formula, space group, theory, remark, formation enthalpy [eV per atom], lab value
Hf3Ge3N8, "R3, rhombohedral", SevenNet-0 (machine-learned potential), -, -0.73, -
Nb2WVO8, "Cmm2, orthorhombic", DFT-r2SCAN, not the ground state, -2.62, -
Hf3Pb3C4Ge2, "P3m1, trigonal", DFT (LDA), doubtful: it includes the strain energy of another functional's geometry, 0.55, -
CoPt3SiGe3, "Pm, monoclinic", AM05, -, -0.47, -
CsK2Ni2F7, "I4/mmm, tetragonal", PBE+U, -, -2.68, -
InScN2, P3m1, DFT-PBEsol, -, -0.96, -
tantalum(V) oxide (Ta2O5), "Pbam, orthorhombic", DFT-r2SCAN, doubtful: it includes the strain energy of another functional's geometry, -2.98, Ta2O5 (orthorhombic): formation enthalpy -2048 kJ/mol
silver sulfobromide (Ag3SBr), "R3, rhombohedral", PET-MAD-S 1.6 (machine-learned potential), -, -0.29, -